Simulation summary

With DFT-PBEsol, we obtain for an As dopant on a Te site (As<sub>Te</sub>) (5-fold site) in LaOBiTe<sub>2</sub> (#67) (substitution level 1/12) (remark: doubtful) a M<sub>tot</sub> per cell of 0.252 Bohr magnetons and a largest local spin magnetic moment μ<sub>spin</sub> of 0.078 Bohr magnetons.
Calculations on a Ga dopant on a P site (Ga<sub>P</sub>) in InPt<sub>5</sub>P (#123) (substitution level 1/4) with DFT-PBE yield a unit-cell edge length a of 4.002 Å, a unit-cell edge length c of 7.113 Å, an average distance from the dopant site to its 8 nearest neighbors of 2.532 Å and a change in average atomic volume of 0.919 %.
With PBE+D3(BJ), we obtain for Sn3SeS5 (R3) a unit-cell edge length a of 6.393 Å, a unit-cell edge length c of 17.51 Å, a theoretical density of 4.785 g/cm^3, a mean nearest-neighbour (NN) spacing of 2.592 Å and a mean interlayer distance of 5.837 Å.
Calculations on Al2Ga2AsPSb2 (Pm) with DFT-PBE yield a unit-cell edge length a of 7.256 Å, a unit cell dimension b of 4.189 Å and a unit-cell edge length c of 7.271 Å.
With rev-vdW-DF2, we obtain for the CoTiSi (001) surface (#62) (film 6.9 angstroms in thickness) a vacuum work function of 3.8 eV.
With DFT (LDA), we obtain for the neutral Ge vacancy (V<sub>Ge</sub>) (next to 4 Si) in GeSi<sub>2</sub> (#156) (36-site supercell) an average outward displacement of the defect's nearest neighbors of -0.618 Å and a largest host-atom relaxation distance of 2.405 Å.
With LAK, we obtain for Sn<sub>4</sub>TiS<sub>10</sub> (#12) a computed band gap E<sub>g</sub> of 0.9 eV.
With PW91, we obtain for the neutral Ni vacancy (V<sub>Ni</sub>) (8-fold site) in Al<sub>4</sub>Ni<sub>3</sub> (#2) (35-site supercell) an electronic density of states near the Fermi level (within about 0.4 eV) of 0.489 states/eV per atom.